DFT results

compound & case & method & remark & +2/+1 trap level above the Si$_{0.75}$Ge$_{0.25}$ valence band edge [eV] & +2/0 trap level above the Si$_{0.75}$Ge$_{0.25}$ valence band edge [eV] \\
\hline
V_O near the interface of SiO$_{2}$ on Si$_{0.75}$Ge$_{0.25}$(110), Si$_{0.75}$Ge$_{0.25}$ lattice-matched in plane to Si & 2.4 Å from interface 1 in a-SiO$_{2}$, coordinated by 2 Si & r²SCAN & one site in one model; one charge is only metastable; not converged with the cell's size; the same calculation in HSE06 missed its lab check & -0.16 & -1.49 \\